First-principles data

Mo2ReSSe5 [Cm], nanosheet, 1L nanosheet by r2SCAN+D3(BJ) (remark: doubtful: the average over energy may be far from the value at the Fermi level itself, and can even change the other way) → density of states within about 0.2 eV of the Fermi energy 0.591 states/eV per atom
Nb5Ir4Rh [P4/mmm], (101) surface, 11.2 Å film by SG4 → density of states within about 0.2 eV of the Fermi energy 0.819 states/eV per atom
Y-Zn-Ga compound YZn2Ga2 [I4/mmm], (100) surface, 6.1-Å-thick slab by HSE06 hybrid DFT (remark: doubtful) → density of states within about 0.2 eV of the Fermi energy 0.427 states/eV per atom
MgScCu2, (10-10) film, about 11 Å thick (on the ordered crystal's own axes), with Pd for the outermost Cu by DFT (PBEsol) → density of states within about 0.2 eV of the Fermi energy 0.638 states/eV per atom
TaV4Ga3 [Immm] by HISS → density of states within about 0.2 eV of the Fermi energy 0.346 states/eV per atom
Ru-Pt-Ni compound Ru2PtNi [R3m], (11-20) surface, 5.3-Å-thick slab by SOGGA → density of states within about 0.2 eV of the Fermi energy 1.498 states/eV per atom
Fe2TlS2 [I4/mmm], (100) surface, 5.4 Å film by BEEF-vdW (remark: doubtful) → density of states within about 0.2 eV of the Fermi energy 0.594 states/eV per atom, spin polarization near the Fermi level -42.54 %, largest local spin magnetic moment μ_spin 1.897 μ_B
zirconium tungsten germanide Zr2WGe2 [P4/mbm], (100) surface, 6.8-Å-thick slab by WC → density of states within about 0.2 eV of the Fermi energy 0.935 states/eV per atom
Gd-Ag-Zn compound Gd2AgZn [P4/mmm], (110) surface, 10.1-Å-thick slab by DFT (PBEsol) → density of states within about 0.2 eV of the Fermi energy 1.342 states/eV per atom, spin polarization near the Fermi level -12.39 %, largest local spin magnetic moment μ_spin 7.090 μ_B
V-Mo compound VMo3, slab cut parallel to the (010) plane, ~9 Å thick ({110} of the parent cubic lattice), outermost V replaced by Nb by DFT (PBEsol) (remark: doubtful) → density of states within about 0.2 eV of the Fermi energy 0.755 states/eV per atom
Zr-Ag-Al compound ZrAgAl, slab cut parallel to the (001) plane, thickness ≈ 11 Å, indices referred to the ordered cell by optB86b-vdW → density of states within about 0.2 eV of the Fermi energy 0.711 states/eV per atom
Ta-Nb compound Ta10Nb3 [P-1], (010) surface, 10.8-Å-thick slab by r2SCAN meta-GGA → density of states within about 0.2 eV of the Fermi energy 1.208 states/eV per atom